Compound  Space group  Case  Functional  Remark  Result  observed
tetragonal AgBi$_2$O$_4$(001) surface  P4/ncc  -  DFT-r2SCAN  -  ionization potential 4.52 eV  -
BaSb2Te4  Pnma  (100) surface  r2SCAN+rVV10  -  E$_{surf}$ 0.41 J/m2  -
BaNd2In2O7  P42/mnm  -  DFT-HSE06  4f moments left out  net spin moment 0.00 Bohr magnetons per atom  -
rhombohedral InGeI$_3$  R$\bar{3}$  -  r2SCAN+rVV10  -  bulk elastic modulus 18 GPa  -
hexagonal Zr$_5$Al$_3$C(10$\bar{1}$0) surface  P6$_3$/mcm  -  DFT-r2SCAN  on (10−10), next to Al and Zr  r2SCAN final-state (FS) energy of H$_2$O split into neighbouring adsorbates -2.70 eV  -
hexagonal Cu$_3$Mg$_2$TaO$_6$  P6$_3$/mcm  -  DFT-r2SCAN  -  calculated direct gap E$_g$^dir 1.86 eV  -
In32Sn7TeS32  R3  -  HSEsol  -  heat of formation -0.58 eV per atom  -
tetragonal Ni$_9$Ge$_4$B$_2$  I$\bar{4}$2m  -  DFT-r2SCAN  -  net spin moment 0.00 Bohr magnetons per atom  -
triclinic Cd$_3$SnTe$_5$(100) surface  P1  -  r2SCAN+rVV10  may be polar  E$_{surf}$ 0.42 J/m2  -
triclinic CaY$_6$TcSi$_8$O$_{28}$  P1  -  DFT-r2SCAN  -  density 4.01 g/cm^3; energy relative to competing phases 37 meV/atom  -
orthorhombic NbVO$_2$F$_6$  Amm2  -  r2SCAN+rVV10  -  heat of formation -3.09 eV per atom  -
tetragonal MnO  I$\bar{4}$m2  -  DFT-r2SCAN  -  largest local moment 3.86 Bohr magnetons; saturation magnetic polarisation J$_s$ 0.00 T; E(lowest non-FM order) − E(FM) -277 meV per magnetic atom  MnO (Fm-3m): ordered moment 4.79 μB (for Mn)
Bi2O3  P-43n  -  DFT-r2SCAN  -  heat of formation -1.15 eV per atom  Bi2O3 (monoclinic, P21/c): formation enthalpy -574 kJ/mol (298 K)
half-Heusler TiRuSb  -  -  DFT-r2SCAN  -  heat of formation -0.54 eV per atom  -
tetragonal Ag$_2$TeF$_6$(001) surface  P4$_2$/mnm  -  band alignment in G0W0 (on r2SCAN's bands)  a learned potential puts a cut that couldn't be used 0.06 J/m² lower; the crystal distorts in a learned potential  ionisation potential of the most stable crystal face from one-shot GW 7.67 eV; electron affinity from one-shot GW 2.66 eV  -
cubic Hf$_3$Co$_4$Be$_7$Si(100) surface  Fm$\bar{3}$m  -  DFT-r2SCAN  -  E$_{surf}$ 2.26 J/m2  -